First-principles data

Calculations on the magnesium–lanthanum complex (Mg_Hf–La_Hf) in ferroelectric orthorhombic hafnium oxide (ground-state configuration in each charge state) with HSE06 (remark: the pair may not be bound; not checked against measurements) yield a relaxation volume (charge -3, Fermi level at the valence band top) of 16.3 Å³, a relaxation volume (charge -3, Fermi level at the conduction band bottom) of 12.1 Å³, a slope of the formation energy with tensile biaxial strain in the (001) plane (charge -3, Fermi level at the valence band top) of -282 meV/% and a slope of the formation energy with tensile strain under uniaxial stress along [100] (charge -3, Fermi level at the valence band top) of -12 meV/%.

Calculations on the nitrogen–copper complex (N_As–Cu_Ga) in zinc-blende gallium arsenide (ground-state configuration in each charge state) with r²SCAN yield a relaxation volume (charge -2, Fermi level at the valence band top) of -33.4 Å³, a relaxation volume (charge -2, Fermi level at the conduction band bottom) of -68.9 Å³, a slope of the formation energy with tensile biaxial strain in the (001) plane (charge -2, Fermi level at the valence band top) of 173 meV/%, a slope of the formation energy with tensile strain under uniaxial stress along [110] (charge -2, Fermi level at the valence band top, minimum over orientations) of 78 meV/% and a slope of the formation energy with tensile strain under uniaxial stress along [110] (charge -2, Fermi level at the valence band top, maximum over orientations) of 92 meV/%.

Calculations on the silicon–magnesium complex (Si_Al–Mg_Al) in theta-alumina (ground-state configuration in each charge state) with DD-r2SCAN (remark: not checked against measurements) yield a relaxation volume (charge 0) of 2.8 Å³, a slope of the formation energy with tensile biaxial strain in the (001) plane (charge 0) of -91 meV/% and a slope of the formation energy with tensile strain under uniaxial stress along [100] (charge 0) of -30 meV/%.

With r²SCAN, we obtain for the zirconium–phosphorus complex (Zr_Si–P_Si) in alpha-quartz silica [#154] (ground-state configuration in each charge state) (remark: not checked against measurements) a relaxation volume (charge +1, Fermi level at the valence band top) of 12.9 Å³, a relaxation volume (charge +1, Fermi level at the conduction band bottom) of 27.9 Å³, a slope of the formation energy with tensile biaxial strain in the (001) plane (charge +1, Fermi level at the valence band top) of -49 meV/%, a slope of the formation energy with tensile strain under uniaxial stress along [100] (charge +1, Fermi level at the valence band top, minimum over orientations) of -60 meV/% and a slope of the formation energy with tensile strain under uniaxial stress along [100] (charge +1, Fermi level at the valence band top, maximum over orientations) of 52 meV/%.

Calculations on the sulfur–boron complex (S_N–B_Al) in wurtzite aluminum nitride (ground-state configuration in each charge state) with HSE06 (remark: not checked against measurements) yield a relaxation volume (charge +1, Fermi level at the valence band top) of 1.9 Å³, a relaxation volume (charge +1, Fermi level at the conduction band bottom) of 8.9 Å³, a slope of the formation energy with tensile biaxial strain in the (001) plane (charge +1, Fermi level at the valence band top) of 49 meV/%, a slope of the formation energy with tensile strain under uniaxial stress along [100] (charge +1, Fermi level at the valence band top, minimum over orientations) of -2 meV/% and a slope of the formation energy with tensile strain under uniaxial stress along [100] (charge +1, Fermi level at the valence band top, maximum over orientations) of 57 meV/%.

Calculations on Sc on Zr's site next to a vacancy of O in monoclinic ZrO2 [P21/c] (in its lowest form at each charge) with r²SCAN (remark: not checked against measurements) yield a relaxation volume (charge +1, Fermi level at the valence band top) of -1.6 Å³, a relaxation volume (charge +1, Fermi level at the conduction band bottom) of -1.5 Å³, a slope of the formation energy with tensile biaxial strain in the (001) plane (charge +1, Fermi level at the valence band top) of 38 meV/% and a slope of the formation energy with tensile strain under uniaxial stress along [100] (charge +1, Fermi level at the valence band top) of 18 meV/%.

Calculations on the manganese–germanium complex (Mn_Ga–Ge_Ga) in wurtzite gallium nitride (ground-state configuration in each charge state) with DD-r2SCAN (remark: not checked against measurements) yield a relaxation volume (charge +1, Fermi level at the valence band top) of 0.7 Å³, a relaxation volume (charge +1, Fermi level at the conduction band bottom) of 6.8 Å³, a slope of the formation energy with tensile biaxial strain in the (001) plane (charge +1, Fermi level at the valence band top) of -108 meV/%, a slope of the formation energy with tensile strain under uniaxial stress along [100] (charge +1, Fermi level at the valence band top, minimum over orientations) of -43 meV/% and a slope of the formation energy with tensile strain under uniaxial stress along [100] (charge +1, Fermi level at the valence band top, maximum over orientations) of -28 meV/%.

With HSE06, we obtain for the vacancy–sulfur complex (V_O–S_O) in monoclinic gallium oxide (ground-state configuration in each charge state) (remark: the pair may not be bound; not checked against measurements) a relaxation volume (charge +4, Fermi level at the valence band top) of 15.8 Å³, a relaxation volume (charge +4, Fermi level at the conduction band bottom) of 45.5 Å³, a slope of the formation energy with tensile biaxial strain in the (001) plane (charge +4, Fermi level at the valence band top) of -90 meV/% and a slope of the formation energy with tensile strain under uniaxial stress along [100] (charge +4, Fermi level at the valence band top) of 53 meV/%.

With r²SCAN, we obtain for the vacancy–aluminum complex (V_C–Al_Si) in 4H-silicon carbide [#186] (ground-state configuration in each charge state) (remark: the spin is unsure; not checked against measurements) a relaxation volume (charge -1, Fermi level at the valence band top) of 1.0 Å³, a relaxation volume (charge -1, Fermi level at the conduction band bottom) of 0.7 Å³, a slope of the formation energy with tensile biaxial strain in the (001) plane (charge -1, Fermi level at the valence band top) of 140 meV/%, a slope of the formation energy with tensile strain under uniaxial stress along [100] (charge -1, Fermi level at the valence band top, minimum over orientations) of 26 meV/% and a slope of the formation energy with tensile strain under uniaxial stress along [100] (charge -1, Fermi level at the valence band top, maximum over orientations) of 116 meV/%.

Calculations on Ta on In's site in zinc-blende InP [F-43m] (in its lowest form at each charge) with DD-r2SCAN yield a relaxation volume (charge 0) of -4.2 Å³, a slope of the formation energy with tensile biaxial strain in the (001) plane (charge 0) of 17 meV/% and a slope of the formation energy with tensile strain under uniaxial stress along [110] (charge 0) of 8 meV/%.

With HSE06, we obtain for the silicon–magnesium complex (Si_C–Mg_C) in carbon (C) [#227] (ground-state configuration in each charge state) a relaxation volume (charge -1, Fermi level at the valence band top) of 16.5 Å³, a relaxation volume (charge -1, Fermi level at the conduction band bottom) of 15.7 Å³, a slope of the formation energy with tensile biaxial strain in the (001) plane (charge -1, Fermi level at the valence band top, minimum over orientations) of -885 meV/%, a slope of the formation energy with tensile biaxial strain in the (001) plane (charge -1, Fermi level at the valence band top, maximum over orientations) of -795 meV/%, a slope of the formation energy with tensile strain under uniaxial stress along [110] (charge -1, Fermi level at the valence band top, minimum over orientations) of -503 meV/% and a slope of the formation energy with tensile strain under uniaxial stress along [110] (charge -1, Fermi level at the valence band top, maximum over orientations) of -284 meV/%.

With HSEsol, we obtain for F on O's site next to Sc on Hf's site in HfZrO4 [Pc] (an ordered alloy, in its lowest form at each charge) (remark: not checked against measurements) a relaxation volume (charge 0) of 0.2 Å³, a slope of the formation energy with tensile biaxial strain in the (001) plane (charge 0) of 12 meV/% and a slope of the formation energy with tensile strain under uniaxial stress along [100] (charge 0) of 5 meV/%.